Computed values

[mTASK] CaMgIn (I4/mmm), neutral O interstitial, 30-atom cell: density of states N(E) averaged over approximately EF ± 0.4 eV = 0.515 states/eV per atom
[LDA] monoclinic tellurium disulfide (C2, No. 5), sheet, 4 ML: EA = 4.30 eV